Within r²SCAN, Li2CdGeO4 in Pmn21 is found to have an αa (300 K) of 4.4 10⁻⁶/K, a linear thermal expansion coefficient αb at room temperature of 16.3 10⁻⁶/K and a coefficient of thermal expansion (CTE) in the c direction at room temperature of 8.8 10⁻⁶/K.
Nb₂MnFe₃ intermetallic in P6₃/mmc was studied in r2SCAN with spin–orbit coupling, where its μ_orb of Mn (spins ∥ c) equals -0.004 Bohr magnetons, its μ_orb of Fe (spins ∥ c) equals 0.044 Bohr magnetons, its orbital magnetic moment of manganese with spins along the a axis equals 0.001 Bohr magnetons and its orbital magnetic moment of iron with spins along the a axis equals 0.045 Bohr magnetons.
Within r2SCAN with spin–orbit coupling, MnRu3Si2 in P4/mmm is found to have a μ_orb of Mn (spins ∥ [1 −1 0]) of 0.018 Bohr magnetons and a μ_orb of Mn (spins ∥ c) of 0.018 Bohr magnetons.
the barium phosphide Ba₅P₃ in C2/m was studied in r2SCAN+rVV10, where its Ba–P nearest-neighbor distance equals 3.15 Å.
the calcium silver fluoride CaAg₂F₈ in I422 was studied in r²SCAN, where its square root of the c-axis mean-square displacement (MSD) of Ag at 298 K equals 0.117 Å, its u_rms of Ag perpendicular to c at 298 K equals 0.098 Å, its square root of the c-axis mean-square displacement (MSD) of Ca at 298 K equals 0.096 Å, its u_rms of Ca perpendicular to c at 298 K equals 0.110 Å, its square root of the c-axis mean-square displacement (MSD) of F at 298 K equals 0.153 Å and its u_rms of F perpendicular to c at 298 K equals 0.137 Å.
Within r2SCAN with spin–orbit coupling, YMn₂Pd₉ intermetallic in P4/mmm is found to have a MAE/V of -0.12 MJ/m³ and a magnetic anisotropy energy (MAE) of -0.069 meV per magnetic atom.
FeAl3 in P42/mnm was studied in HSE06 with spin–orbit coupling, where its S (undoped, τ ∝ 1/DOS, 300 K) equals 687 μV/K, its S (undoped, τ ∝ 1/DOS, 600 K) equals 446 μV/K and its S (undoped, τ ∝ 1/DOS, 900 K) equals 338 μV/K.
Within r2SCAN+rVV10 shifted to the HSE06 gap, Cr(O₂)F₂ in C2/m is found to have a calculated absorption onset energy minus bandgap of 0.47 eV, an E_onset (direct absorption, α = 10/μm) of 3.26 eV, an α at 589 nm (direct transitions only) of 0.00 per μm and a maximum theoretical PV efficiency for a 0.5-micrometer-thick absorber (direct absorption only) of 3.4 %.
Hole-type charge carriers in AgSnAsTe₃ in P2₁/m was studied in HSE06 with spin–orbit coupling, where its Seebeck coefficient at 900 K and a carrier concentration of 1e+18 cm⁻³ equals -77 μV/K and its Seebeck coefficient at 900 K and a carrier concentration of 1e+19 cm⁻³ equals 139 μV/K.
Within r²SCAN, the 197Au Mössbauer effect in Sr₂AuGe₂Si in Fmmm is found to have a nuclear quadrupole splitting of Au of 3.47 mm/s, a gold electric field gradient (Vzz) of 32.3 ×10²¹ V/m² and an Au-site field-gradient asymmetry parameter of 0.28.
The Sb(3d5/2) photoemission peak of In₄Sb₃As in P-43m was studied in HSE, where its XPS binding energy referenced to EF equals 524.73 eV.
Within r²SCAN, La₂Ti₂O₅Se₂ in C2/m is found to have a phonon entropy Sph(50 K) of 22 J/(mol K), a phonon entropy Sph(100 K) of 78 J/(mol K), a phonon entropy Sph(200 K) of 189 J/(mol K), a phonon entropy Sph(298 K) of 275 J/(mol K), a phonon entropy Sph(600 K) of 449 J/(mol K) and a phonon entropy Sph(1000 K) of 584 J/(mol K).
Within r2SCAN with HSE06 band edges, the S_N defect in Ca₄(CN₂)N₂ in Pnma (4c site (0.5, 0.25, 0.62), most favorable growth conditions for this defect) (remark: further charges may be stable) is found to have a formation energy in the +1 charge state with the Fermi level at the valence band maximum of -0.44 eV.
The Biᵢ defect in bismuth oxide Bi₂O₃ in P2₁/c (growth conditions giving the lowest defect formation energy) was studied in r2SCAN with HSE06 band edges (remark: further charges may be stable), where its formation energy in the +2 charge state with the Fermi level at the valence band maximum equals -0.48 eV and its formation energy in the +1 charge state with the Fermi level at the valence band maximum equals 1.21 eV.
Within r²SCAN, Ce₃Ir₂B₂N₃ in I4/mmm is found to have a mean net atomic charge of Ce from Bader analysis of 1.79 e, a mean net atomic charge of Ir from Bader analysis of -0.68 e, a mean net atomic charge of B from Bader analysis of 0.84 e and a mean net atomic charge of N from Bader analysis of -1.89 e.
Within r2SCAN with spin–orbit coupling, TaCo₄Al₃ intermetallic in I4/mmm is found to have a MAE/V of 0.36 MJ/m³, a magnetic anisotropy energy (MAE) of 0.055 meV per magnetic atom, a magnetic anisotropy field HK of 3.3 T, a magnetic hardness parameter √(K/(μ₀M_s²)) of 2.46 and an upper bound on (BH)_max of 15 kJ/m³.
Experiment gives CuGaSeS (I-42d) an optical gap of 1.92 eV (temperature not clearly stated, probably 77 K, absorption). CuGaSeS in Cc was studied in GW (G0W0@r2SCAN), where its calculated band gap equals 1.74 eV.
When NbI5 (phase not stated) is measured, the band gap is 1.0 eV. the niobium iodide NbI₅ in P-1 (based on the r²SCAN-rVV10 crystal structure) was studied in r2SCAN+DMFT at 600 K, paramagnetic, where its calculated band gap equals 1.10 eV.
Within r2SCAN+rVV10, Ag₂HgBr₃Cl in Cm is found to have a mercury electric field gradient (Vzz) of -26.9 ×10²¹ V/m², a Hg-site field-gradient asymmetry parameter of 0.13, a magnitude of e²qQ/h at the Hg site of 252 MHz and a frequency of the uppermost Hg NQR line of 126 MHz.
Within r²SCAN, Lu₂Co₇ intermetallic in R-3m is found to have a N(EF) of 0.77 per eV per atom.
The 193Ir Mössbauer effect in NiRh₃Ir intermetallic in P-1 was studied in r²SCAN, where its nuclear quadrupole splitting of Ir equals 0.46 mm/s, its iridium electric field gradient (Vzz) equals 2.70 ×10²¹ V/m² and its Ir-site field-gradient asymmetry parameter equals 0.78.
NbAu₂Zn intermetallic in P4/mmm was studied in r²SCAN, where its magnitude of e²qQ/h at the Au site equals 16.9 MHz and its frequency of the uppermost Au NQR line equals 8.47 MHz.
Mg5AgAu2In2 in P4/mbm was studied in r²SCAN, where its gold electric field gradient (Vzz) equals 4.70 ×10²¹ V/m², its Au-site field-gradient asymmetry parameter equals 0.85, its magnitude of e²qQ/h at the Au site equals 62.2 MHz and its frequency of the uppermost Au NQR line equals 34.6 MHz.
Within r²SCAN, SrPtIn₄ intermetallic in Cmcm is found to have a platinum electric field gradient (Vzz) of 4.33 ×10²¹ V/m² and a Pt-site field-gradient asymmetry parameter of 0.23.
Within r2SCAN with HSE06 band edges, the W_Ta defect in calcium tantalum oxide Ca₂Ta₂O₇ in C2/m (growth conditions giving the lowest defect formation energy) (remark: further charges may be stable) is found to have a formation energy in the +1 charge state with the Fermi level at the valence band maximum of -3.49 eV, a formation energy in the 0 charge state with the Fermi level at the valence band maximum of 0.80 eV, a formation energy in the -1 charge state with the Fermi level at the valence band maximum of 6.08 eV and a formation energy in the -2 charge state with the Fermi level at the valence band maximum of 11.83 eV.
Within r2SCAN with HSE06 band edges, Mg on Ag's site in Ag2MgGeO4 in I-4 (site 2a at 0 0 0, in equilibrium with the phases into which the crystal would decompose) (remark: further charges may be stable) is found to have a midgap formation energy of 0.52 eV.
Cr₅Al intermetallic in Cmmm was studied in r2SCAN with spin–orbit coupling, where its MAE/V equals 0.010 MJ/m³, its magnetic anisotropy energy (MAE) equals 0.0010 meV per magnetic atom, its magnetic anisotropy field HK equals 0.060 T and its upper bound on (BH)_max equals 18 kJ/m³.
V2IrC in R-3m was studied in r²SCAN, where its magnitude of e²qQ/h at the V site equals 0.063 MHz, its frequency of the uppermost V NQR line equals 0.014 MHz, its iridium electric field gradient (Vzz) equals -13.2 ×10²¹ V/m² and its Ir-site field-gradient asymmetry parameter equals 0.00.
Within r²SCAN, Sc₃Ni₂CuAl₃ intermetallic in P-62m is found to have a first (lowest) plasmon energy of 14.46 eV and a spectral width of the indefinite-permittivity range of 0.00 eV.
The V_O–V_O center in theta-Al₂O₃ was studied in HSE (remark: shallow levels aren't counted), where its min. stable charge state equals -1 e.
inverse weberite ZnFeF₅·2H₂O was studied in r2SCAN with spin–orbit coupling, where its Fe orbital magnetic moment (spin quantization axis along b) equals 0.011 Bohr magnetons and its μ_orb of Fe (spins ∥ c) equals 0.011 Bohr magnetons.
Within r²SCAN, the 197Au Mössbauer effect in BaCa₂Au intermetallic in Cmcm is found to have a nuclear quadrupole splitting of Au of 1.44 mm/s, a gold electric field gradient (Vzz) of 12.9 ×10²¹ V/m² and an Au-site field-gradient asymmetry parameter of 0.60.